DFT results

r2SCAN predicts that Sn4Se2STe (Cmmm, no. 65) has a softest optical mode frequency at q = 0 (negative if unstable) of -60.34 1/cm.

DD-RSH-CAM predicts that Cs3Ag3P2 (R-3m, no. 166) has a calculated lowest direct bandgap of 2.464 eV.

HSE06 predicts that CoIrGe2 (Pmn2_1, no. 31) (+1% [010] uniaxial strain) (remark: doubtful: it relaxed to a cell whose proportions differ from the given one's by over 8%) has a DOS within ~0.2 eV of EF of 0.185 states/eV per atom, a strain energy of 0.950 meV atom⁻¹ and a uniaxial stress (tension positive) of 2.357 GPa.

PBEsol gives Cd4SnTe5 (I4/mmm, no. 139) a K0 of 54 GPa.